First-principles data

CdBeTe$_2$ (I-42d, no. 122) | HSE06+D3 | E$_{form}$: -0.44 eV atom⁻¹
Ca$_3$LaP$_3$ (P2$_1$3, no. 198) | r2SCAN meta-GGA | cell volume per atom: 24.7 Å³/atom
MgTiNi (001) (P4/nmm, no. 129), non-spin-polarized | r2SCAN meta-GGA | work function φ: 3.48 eV
V2Ru3In (P4/mmm) | r2SCAN meta-GGA (remark: the magnetic order is undecided) | largest local moment: 0.42 μ_B | saturation magnetisation μ_0M_s: 0.10 T | Fermi-level spin polarization magnitude: 51 % | energy gain of the FM state over the most stable alternative spin configuration: 1 meV per magnetic atom
Sc$_4$CoAs (Pnma, no. 62) | r2SCAN meta-GGA | E$_{form}$: -0.62 eV atom⁻¹
Sr$_3$NiZn$_2$ (100) (Pnma, no. 62) | r2SCAN+rVV10 | work function φ: 2.71 eV
Bi12GeO20 (I23) | r2SCAN meta-GGA | net magnetic moment μ: 0.00 μB/atom
Cd4TeSeS2 (I-4, no. 82) | r2SCAN+rVV10 | ρ: 5.34 g/cc | formation energy with respect to competing phases: 16 meV/atom | cohesive energy: 2.77 eV atom⁻¹
Cs2CaTe2 (Ibam) | r2SCAN meta-GGA | E$_{form}$: -1.50 eV atom⁻¹
NiTi$_4$S$_8$ (C2/m, no. 12) | r2SCAN meta-GGA | ρ: 3.67 g/cc | formation energy with respect to competing phases: -2 meV/atom | cohesive energy: 5.04 eV atom⁻¹ | total DOS at the Fermi energy: 0.33 per eV per atom
Rb$_8$Na$_{16}$Sb$_7$PSe$_{32}$ (I-42m, no. 121) | HSEsol | cell volume per atom: 31.1 Å³/atom
FeIr$_5$ (Cmmm, no. 65) | r2SCAN meta-GGA | net magnetic moment μ: 0.00 μB/atom
wurtzite zinc sulphide (11-20), slab: large | the study of adsorption in HSE06+D4 (starting from r2SCAN's structures) | HSE06-D4 E$_{ad}$ of H: 1.92 eV
GdSiI (P-3m1, no. 164) | r2SCAN+rVV10 | interlayer sliding barrier: 1.16 meV/Å² | interlayer sliding barrier (at the harder gap if there are two): 1.16 meV/Å²
Ti(CO3)2 (P21/c), interstitial H | r2SCAN+rVV10, against HSE06's band edges | deepest defect level measured from the nearest band edge: 0.50 eV | donor ionization energy: 0.50 eV | E$_f$(H_i⁺, E$_F$ = E$_{VBM}$): -2.33 eV
GeW$_2$O$_8$ (010) (P2/c, no. 13) | r2SCAN meta-GGA | γ$_{surf}$: 0.40 J/m^2